Computed values

* the transition state of the gas-phase ligand exchange Rh(CH2CHCH2)3 + SiH2Cl2 → RhH(CH2CHCH2)2 + SiHCl2CH2CHCH2, singlet path: ωB97X-D3(BJ) bond-breaking Rh···C distance 2.35 Å, Mayer bond index of the breaking Rh···C bond 0.36, bond-breaking Si···H distance 1.78 Å, Mayer bond index of the breaking Si···H bond 0.37, forming Rh–H bond length 1.59 Å, MBO of the forming Rh–H bond 0.52
* wurtzite GaN with 8.33% La on the cation sublattice, zero pressure, one Ga$_{44}$La$_{4}$N$_{48}$ SQS: DFT-LDA (remark: not checked against measurements) ε$_{11}$^S (static, ⊥ c) 11.38, ε$_{zz}$ (static, z ∥ c) at constant strain 12.72
* amorphous HfO2 with 6.7 OH per nm², reaction ZrCl4 → ZrCl3* + Cl*, 1.19 nm² cell: r²SCAN+rVV10 (remark: one patch of a glass that a learned potential made) Zr–O separation at the saddle point for the bond that forms 2.05 Å, Cl–Hf separation at the saddle point for the bond that forms 2.76 Å, Zr–Cl separation at the saddle point for the bond that breaks 3.60 Å, lower bound on the imaginary frequency of the transition state 71 cm-1
* gas-phase reaction HfF4(OH2) → HfF4 + H2O: PBE0-D3(BJ) R(Hf-O_LG) in the reactant, LG = leaving group 2.363 Å, total Wiberg-Mayer bond index to the leaving ligand 0.27, relaxed force constant of the breaking bond 67 N/m, net Bader charge on the leaving group in the reactant 0.06 e, vertical electronic dissociation energy (unrelaxed fragments) 94 kJ/mol
* wurtzite GaN (P63mc), Na on Ga's site, charge 0, spin 1, about Cs symmetry, nucleus: Ga with 4 N at 1.93 to 1.94 Å, 1.94 Å from the atom with the most spin, mean of 2 alike, the lower in isotropic coupling's size of 2 such: HSE ⁶⁹Ga nuclear quadrupole coupling eQV_zz/h 15.4 MHz, quadrupolar asymmetry parameter η$_{Q}$ 0.18, Voronoi atomic spin population ρ -0.007 electrons, net s-electron spin within the atom's projector augmented-wave sphere -0.006 electrons, local p-channel spin population (PAW-sphere projection) -0.012 electrons, integrated d spin density inside the atomic PAW sphere 0.009 electrons
* the (20-25)[1-210] symmetric tilt grain boundary in hcp Zr: r²SCAN (remark: not checked against measurements) bulk W$_{sep}$ on the GB planes 3.69 J m⁻²
* MeOH adsorbed on fluorinated rutile TiO2(110), with 5.2 terminal F and 5.2 bridging F per nm², undissociated, 0.87 molecules/nm²: r²SCAN+rVV10 (remark: the surface is metastable, as it has a lower form) net Bader charge of the adsorbate 0.16 e, vacuum level shift upon adsorption -0.89 eV
* Si–O bond-breaking step in the wet etching of SiO$_{2}$ (modeled by the Si(OSiH$_{3}$)$_{2}$(OH)-OSiH$_{3}$ cluster) by aqueous HF with H$_{3}$PO$_{4}$, microsolvated by 3 additional H2O, c(preassociated etchant) = 1 mol/L, associative path: ωB97M-V/SMD//B3LYP-D4 (remark: this method missed its lab check) ΔE$_{el}$(separated reactants → product complex) -48.9 kJ/mol
* aqueous cleavage of the B-N bond of B(OH)2-NHBH2 (a cluster model of boron nitride) by acid hydrolysis with H3O⁺, 3 added explicit waters, c(etchant) = 1 mol/L, along the associative path: LC-ωPBE-D3(BJ)/SMD//B3LYP-D4 (remark: this method missed its lab check; probably too high, as the hydronium must stay beside the bond) largest free energy barrier at 25 °C measured from the reactants or any preceding minimum 99.8 kJ/mol, log₁₀(k$_{TST}$/s⁻¹) per bond (25 °C, [etchant] = 1 M) -4.7
* clean Ir(111) surface, reaction MoOCl4 → MoOCl3* + Cl*, in-plane cell area 1.02 nm², pressure of the gas 10 Pa: transition-state theory on r²SCAN+rVV10 (remark: this method missed its lab check on sticking probabilities; a lower, reacted state exists; other bonds change too; the adsorbed molecule has a nearly broken bond) Arrhenius parameter E$_{a}$ for the rate constant from the adsorbed state at 250 °C 0.17 eV, lg(A/s⁻¹) for the forward reaction of the adsorbed reactant, T = 250 °C 12.9, decadic logarithm of the rate coefficient in s⁻¹ for reaction out of the adsorbed state at 250 °C 11.2, log10 of the site-normalised forward rate (s⁻¹) at 250 °C, reverse step neglected 4.2
* aluminum arsenide (F$\bar{4}$3m, No. 216), sheared along [11$\bar{2}$] on (111), cell otherwise free to relax: r²SCAN change in volume when sheared to 42% strain -6.5 %, change in volume when sheared to 45.5% strain -7.7 %, change in volume when sheared to 49% strain -9.0 %
* bare Mo(110), Mo(CO)6 adsorbed on a full inhibitor layer of benzotriazole (bound by benzotriazole → C6H5N3*; 2.0 per nm²), less one molecule per cell,, 1.54 nm² cell, gas at 10 Pa: transition-state theory on r²SCAN+rVV10 (remark: not checked against measurements; the adsorbed molecule has taken so much charge that it has all but reacted; with estimated vibrations) log10 θ$_{eq}$ of the intact molecule at 250 °C, neglecting reactions 0.0